We ran PET-OMat-S (machine-learned potential) on LuNi4Au (F-43m) and found that its lowest optical phonon at the zone centre (negative if imaginary) is 101.1 cm⁻¹. When monoclinic BaSrPdPtH8 (Cm) is calculated with r2SCAN, the energy of formation is -0.55 eV/atom.